crystal, system, functional, remark, energy relative to adsorbed O [eV]
subsurface O_i in Al3Ta(110) (Al termination), "weakest-bound O at 4.3 atoms/nm² (3/cell), most stable site at 2.15–5 Å depth, others still adsorbed", RPBE on rescaled rev-vdW-DF2 geometries, the same calculation in rev-vdW-DF2 missed its lab check on pure metals, 2.74
interstitial O in the subsurface of Al/Co-terminated CoAl(110), "weakest-bound O at 10.3 atoms/nm² (7/cell), most stable site at 2.15–4.3 Å depth, others still adsorbed", BEEF-vdW on rescaled rev-vdW-DF2 geometries, "the same calculation in rev-vdW-DF2 missed its lab check on pure metals; magnetic, but relaxed without spin; reference state: magnetic, but relaxed without spin", 2.63
subsurface interstitial O under the Ir(111) surface, "the most weakly bound atom of an adsorbed layer of 5.2 O atoms/nm² (3 per cell), with the others left on the surface, most stable site up to 2.15 Å deep", rev-vdW-DF2, this method missed its lab check on pure metals, 2.84
subsurface interstitial O under the Al/Ni-terminated NiAl(110) surface, "the most weakly bound atom of an adsorbed layer of 10.0 O atoms/nm² (7 per cell), with the others left on the surface, most stable site 2.15 to 4.3 Å deep", rev-vdW-DF2, this method missed its lab check on pure metals, 1.61
subsurface interstitial O under the Ru/Si-terminated CsCl-type RuSi(110) surface, "weakest-bound O at 5.5 atoms/nm² (4/cell), most stable site at 2.15–4.3 Å depth, others still adsorbed", BEEF-vdW on rescaled rev-vdW-DF2 geometries, "the same calculation in rev-vdW-DF2 missed its lab check on pure metals; the layer reconstructs the surface, and other reconstructions may be lower", 3.47